Calculated properties

amorphous As29Ge19Si11Se41 by r2SCAN+rVV10 (remark: a learned potential made the glass) → harmonic heat capacity (500 K) 0.341 J/(g K), harmonic heat capacity (600 K) 0.344 J/(g K)
a-ZnInAlOx (Zn:In:Al = 65:25:10) by r2SCAN+rVV10 (remark: a learned potential made the glass) → harmonic heat capacity (500 K) 0.531 J/(g K), harmonic heat capacity (600 K) 0.546 J/(g K)
a-Si-Y-O-N (cation ratio Si:Y = 61:39, N/(N+O) = 0.29) by r2SCAN+rVV10 (remark: a learned potential made the glass) → harmonic heat capacity (100 K) 0.204 J/(g K), harmonic heat capacity (150 K) 0.319 J/(g K), harmonic heat capacity (200 K) 0.414 J/(g K), harmonic heat capacity (250 K) 0.490 J/(g K), harmonic heat capacity (300 K) 0.552 J/(g K), harmonic heat capacity (400 K) 0.641 J/(g K)
amorphous Co–Ti–B alloy (77 at.% Co, 10 at.% Ti and 13 at.% B) by DFT (r2SCAN) (remark: a learned potential made the glass) → harmonic heat capacity (500 K) 0.461 J/(g K), harmonic heat capacity (600 K) 0.468 J/(g K)
a-GaSnZnOx (Ga:Sn:Zn = 45:35:20) by r2SCAN+rVV10 (remark: a learned potential made the glass) → harmonic heat capacity (100 K) 0.184 J/(g K), harmonic heat capacity (150 K) 0.274 J/(g K), harmonic heat capacity (200 K) 0.345 J/(g K), harmonic heat capacity (250 K) 0.398 J/(g K), harmonic heat capacity (300 K) 0.437 J/(g K), harmonic heat capacity (400 K) 0.487 J/(g K)
amorphous zinc hafnium oxide (Hf/(Zn+Hf) = 0.24) by r2SCAN+rVV10 (remark: a learned potential made the glass) → harmonic heat capacity (100 K) 0.190 J/(g K), harmonic heat capacity (150 K) 0.267 J/(g K), harmonic heat capacity (200 K) 0.325 J/(g K), harmonic heat capacity (250 K) 0.367 J/(g K), harmonic heat capacity (300 K) 0.396 J/(g K), harmonic heat capacity (400 K) 0.433 J/(g K)
a-Si-Mg-O-N (cation ratio Si:Mg = 54:46, N/(N+O) = 0.38) by r2SCAN+rVV10 (remark: a learned potential made the glass) → harmonic heat capacity (500 K) 1.01 J/(g K), harmonic heat capacity (600 K) 1.07 J/(g K)
a-Ge–Sb–Se (35 at.% Ge, 21 at.% Sb and 44 at.% Se) by r2SCAN+rVV10 (remark: a learned potential made the glass) → harmonic heat capacity (500 K) 0.286 J/(g K), harmonic heat capacity (600 K) 0.288 J/(g K)
amorphous W–Si alloy (62 at.% W and 38 at.% Si) by DFT (r2SCAN) (remark: a learned potential made the glass) → harmonic heat capacity (100 K) 0.111 J/(g K), harmonic heat capacity (150 K) 0.143 J/(g K), harmonic heat capacity (200 K) 0.162 J/(g K), harmonic heat capacity (250 K) 0.174 J/(g K), harmonic heat capacity (300 K) 0.181 J/(g K), harmonic heat capacity (400 K) 0.189 J/(g K)
amorphous Hf64Sr22Sc14 oxynitride with 18% N by r2SCAN+rVV10 (remark: a learned potential made the glass) → harmonic heat capacity (100 K) 0.138 J/(g K), harmonic heat capacity (150 K) 0.198 J/(g K), harmonic heat capacity (200 K) 0.245 J/(g K), harmonic heat capacity (250 K) 0.279 J/(g K), harmonic heat capacity (300 K) 0.304 J/(g K), harmonic heat capacity (400 K) 0.335 J/(g K)
a-Ge–As–Se (38 at.% Ge, 29 at.% As and 33 at.% Se) by r2SCAN+rVV10 (remark: a learned potential made the glass) → harmonic heat capacity (500 K) 0.324 J/(g K), harmonic heat capacity (600 K) 0.326 J/(g K)
a-Zr-Al-O-N (cation ratio Zr:Al = 67:33, N/(N+O) = 0.49) by r2SCAN+rVV10 (remark: a learned potential made the glass) → harmonic heat capacity (500 K) 0.585 J/(g K), harmonic heat capacity (600 K) 0.608 J/(g K)